compound  functional  remark  glass-limit thermal conductivity at 300 K from Cahill's formula [W/(m·K)]  high-T Cahill-Watson-Pohl minimum thermal conductivity [W/(m·K)]  longitudinal sound speed c$_{L}$ [km s⁻¹]  transverse speed of sound [km s⁻¹]
non-crystalline silicon oxynitride (SiO$_{0.494}$N$_{1.004}$)  r2SCAN+rVV10  a learned potential made the glass  1.5  2.1  9.00  5.25